Simulation summary

Si2N2O (amorphous, surface groups per nm²: 1.7 NH2, 3.4 OH, 3.4 NH), etch step (*NH)(*O)Si(OH)2 + H2O(g) → (*NH)Si(OH)3 + *OH (H2O breaking the Si-O back bond, with a neighbouring group of the surface as the proton's relay; once the site has reacted with 1 H2O), reacting Si initially has nearest neighbors O at 1.62, 1.63 and 1.66 Å and N at 1.71 Å and loses its bond to the one at 1.66 Å, 1.18 nm² cell by r²SCAN+rVV10 (remark: not checked against measurements; one patch of a glass that a learned potential made; one site of one small amorphous model; the surface is metastable, as it has a lower form) -> pre-reaction adsorption energy (negative = favorable) -0.75 eV, reaction energy from separated reactants to product at the most favorable site found -0.21 eV
first transition state of Si-O bond breaking in the wet etching of SiO2 by aqueous HF2⁻ (cluster model Si(OH)2F-OSi(OH)3), 2 further explicit waters, etchant at 1 mol/L, associative path; at this point: Si-F forms by ωB97M-V/SMD//B3LYP-D4 -> Wiberg bond index of the Si–O bond to the leaving group 0.70, IAO charge on the central Si atom 1.97 e, intrinsic atomic orbital (IAO) charge of the departing oxygen -1.03 e, Wiberg index of the developing Si···F bond 0.19
diffusion of the interstitial O along the coincidence interface of C54 TiSi2(001) with two sheets of graphene, matched at 1:4 surface cells, rotated by 0.1°, graphene strained by -2.8% and -3.4%, with a the shortest axis and c the longest by r²SCAN+rVV10 (remark: the same calculation in r2SCAN missed its lab check; an idealized interface) -> ΔE_seg (reference: same defect in bulk TiSi2, negative = segregation favored) -2.79 eV
monoclinic HfO2, copper-lanthanum pair (Cu_i–La_Hf), charge -1, spin 1/2, about C1 symmetry, nucleus: O with 4 Hf at 2.08 to 2.32 Å and 1 Cu at 2.23 Å, 2.23 Å from the atom with the most spin by r²SCAN on HSE06 geometries (remark: this charge is never the stable one; in a test radical the isotropic part was over 25% off the all-electron value) -> isotropic hyperfine parameter a for ¹⁷O -65.9 MHz, ¹⁷O dipolar hyperfine coupling T (A∥ = a_iso + 2T) -11.5 MHz
SiO2-covered Si(110) capped with HfO2, Si dangling bond (backed by three Si, a centre of the Pb family) near the interface, 0.8 Å into the Si from interface 4, the lower (110) face of Si against SiO2, total charge 0, reaction: Si• + H2 → Si-H + H by r2SCAN meta-GGA (remark: one path at one site in one model; the released atom ends up bonded, not free; the same calculation in HSE06 missed its lab check) -> forward activation energy 0.55 eV, activation energy of the reverse reaction 0.57 eV, reaction energy, ΔE -0.03 eV
hexagonal Ti2AlN [P6_3/mmc, hexagonal], chromium diffusion via vacancies, substitutional on the Al site, paired with V_Al by r2SCAN meta-GGA (remark: not checked against measurements; activation energies built on it missed their lab check) -> migration barrier within the (001) plane 0.87 eV, highest saddle-point energy for solute jumps, relative to the most stable solute–vacancy pair 0.76 eV
orthorhombic TiSi2 [Cmcm, orthorhombic], beryllium at the silicon position (BeSi), lowest of the nonequivalent sites, elemental-reference or zero-vacancy-energy bounds for the rich limits, equilibrium with other compounds disregarded by PBEsol on r²SCAN geometries (remark: not checked against measurements) -> dissolution energy of Be from bulk Be (Ti-rich) -0.87 eV, dissolution energy of Be from bulk Be (Si-rich) 0.14 eV
unsupported (110) slab of rutile TiO2 (space group P42/mnm) containing 6 cation layers, 2x1 cell, bare film, Gd-doped at 2 Ti sites with 1 O vacancy, cell area 38 Å², dopants in the 2nd cation layer by one-shot HSE06 on r²SCAN+rVV10 orbitals and geometries (remark: the same calculation in r2SCAN+rVV10 missed its lab check) -> segregation energy E_seg relative to the centre of the film (negative if favourable) -0.282 eV per Gd
cubic Cu [Fm-3m, cubic], Ni_Cu + H_i defect complex, 108-site cell, d_pair = 1.55 Å, 3 host neighbors in common, CN(H–Cu) = 3 by r2SCAN meta-GGA -> Ni site moment, m(Ni) 0.00 Bohr magnetons, H site moment, m(H) 0.00 Bohr magnetons
orthorhombic (Pca2_1) HfO2(001) ferroelectric capacitor with B-terminated ZrB2(0001) electrodes at zero bias, MFM stack with abrupt interfaces, single-domain FE of 8 cation layers, AlB2-type ZrB2 strained to the FE lattice, P counted from nonpolar cubic fluorite by r²SCAN+rVV10 (remark: not checked against measurements) -> E_z in the film (+z along the out-of-plane polarization) 6.6 MV/cm
tetragonal MoSi2(110) ∥ Ru(0001) coincidence interface with Al on an Mo site, areal solute density 1/1.24 nm⁻², commensurate 7:19 surface cells, θ = 4.2°, ε(Ru) = 1.6%, 1.3% by RPBE (remark: the same calculation in r2SCAN missed its lab check; an idealized interface, with no sites tried inside the Ru; a lower structure may exist; a lower, rearranged form isn't counted; the conductor would break within itself first) -> Rice-Wang change in cleavage work per impurity atom (negative when embrittling), impurity left on the Ru side of the cleaved interface -0.43 eV
(Sr, Sn) co-doped layered hexagonal AlN with 12.5% Sr and 12.5% Sn on the cation sites, layers held flat, zero stress, one Al36Sr6Sn6N48 special quasirandom structure (SQS) by r²SCAN+rVV10 -> N effective coordination number 4.0, mean bond length of nitrogen atoms 1.991 Å
exchange reaction Sn(CH3)4(g) + SiCl(CH3)3(g) → Sn(CH3)3Cl(g) + Si(CH3)4(g) by transition-state theory with Eckart tunneling on ωB97M-V//ωB97X-D3(BJ) (remark: not checked against measurements) -> log10 of the fraction of collisions leading to reaction at 100 °C (high-pressure limit) -33.2, log10 of the fraction of collisions leading to reaction at 200 °C (high-pressure limit) -27.4, log10 of the fraction of collisions leading to reaction at 300 °C (high-pressure limit) -23.6, log10 of the fraction of collisions leading to reaction at 400 °C (high-pressure limit) -20.9
amorphous InGaZnO4 with 6.9 OH/nm², band of the Si-H stretch of SiH2 bonded to N and O (the lower in wavenumber of 2 such; one mode per cell) at the reacting site before the step O-H* + O-SiH2(NHtBu)* → (O)2SiH2* + tBuNH2 (earlier: SiH2(NHtBu)2 binds at O-H and loses NHtBu as tBuNH2), cell area 1.2 nm² by DFT (PBEsol) (remark: not checked against measurements; one small patch, and a learned potential made the glass; rough, from few k-points) -> sum of the two in-plane components of the infrared intensity per cell 20 km/mol
second intermediate in the aqueous cleavage of the Ge-Si bond of GeH2(OH)-SiH3 (a cluster model of SiGe) by F⁻ with NH4⁺, 3 further explicit waters, etchant at 1 mol/L, its parts already together, associative path; at this point: with the bond broken and a new group on the center by B3LYP-D4/C-PCM -> Ge–Si(leaving group) distance 4.293 Å, internuclear separation R(Ge–F) of the new bond 1.813 Å, entering group–reaction centre–leaving group bond angle 89 °
gaseous MoO2Cl2(thf), name: dichlorodioxo(tetrahydrofuran)molybdenum by binary-encounter-Bethe (BEB) theory on G0W0 levels//ωB97X-D3(BJ) (remark: not checked against measurements) -> maximum total ionisation cross section by electron impact 26.1 Å², electron energy E_max at peak ionization cross section 80 eV
α-cristobalite SiO2(101) with 4.9 single silanols per nm², C atom (in C6H17HfN2S; bonded to 3 H and C; one of 2 alike) of the adsorbed product of the step O-Hf(NEtMe)3* + H2S → O-Hf(NEtMe)2(SH)* + HNEtMe (earlier: Hf(NEtMe)4 binds at O-H and loses NEtMe as HNEtMe), coverage 0.61 per nm² by PBEsol ΔSCF on r²SCAN+rVV10 geometries (remark: not checked against measurements; the product may have lower forms) -> C 1s core-level shift (CLS) relative to the C atom with 3 H and one C as nearest neighbors in the free Hf(NEtMe)4 molecule -0.41 eV
Ga2O3 with an amorphous structure, O atom (bonded to 3 Ga; 3.23 Å from the defect) (the higher in coupling of 2 such) at interstitial H (charge -1; as a hydroxyl; nearest metals Ga at 2.4 Å, Ga at 2.6 Å, Ga at 2.6 Å, Ga at 2.7 Å and Ga at 2.8 Å) by LAK on r²SCAN geometries (remark: such values missed their lab check; a learned potential made the glass; metals trap two of the electrons; includes a lasting rearrangement of the glass) -> C_Q(¹⁷O) 6.29 MHz
bare Co(0001), reaction SiHMe3 → SiMe3* + H* (dissociative adsorption), 0.84 nm² cell by r²SCAN+rVV10 -> ZPE correction to the reaction energy, separated reactants → product -0.02 eV
interstitial Fe inside the layer in free-standing monolayer 1T-PtSe2 by dielectric-dependent range-separated hybrid r²SCAN -> most stable charge state for E_F at midgap 0.00 e, q_max (stable charge states) 1 e, lowest accessible stable charge state q -1 e
the reaction CF3* → CF2* + F* on Rh(100) by harmonic transition-state theory on RPBE//rev-vdW-DF2 -> log10 k_f(200 °C) in s⁻¹ 8.7, log10 k_f(300 °C) in s⁻¹ 9.5, log10 k_f(400 °C) in s⁻¹ 10.0, log₁₀(k_−1/s⁻¹), reverse step, per site with θ = 1 for each reacting adsorbate, T = 300 °C 5.8
diffusion of the interstitial F along the Σ3 (112)[1-10] symmetric tilt grain boundary in CsCl-type NiAl by RPBE (remark: not checked against measurements) -> ΔE_seg (reference: same defect in bulk NiAl, negative = segregation favored) -0.81 eV
polar orthorhombic (Pca21) HfO2 with Ti on 6.25% of the cation sites, (111) film at -2% biaxial strain, one quasi-random Hf30Ti2O64 cell, uniform polarization reversal through the tetragonal structure by r2SCAN meta-GGA (remark: not checked against measurements) -> ΔE between final and initial polarization states, E_final − E_initial, with dopants kept on their original sites -2.0 meV per formula unit, half the switched polarization along c 56.1 μC/cm²
metal-ferroelectric-metal stack of (111)-oriented Pca2_1 Hf0.5Zr0.5O2 and Pt(111) electrodes at zero bias, 6 cation planes thick, ordered alloy, fcc Pt strained to fit the film, abrupt single-domain model, polarization counted from cubic fluorite, with 1/2 H added for each outermost cation at its top interface, polarized toward the top interface by PBEsol on r²SCAN+rVV10 geometries (remark: not checked against measurements; an electrode reconstructed) -> E_z in the film (+z along the out-of-plane polarization) -1.4 MV/cm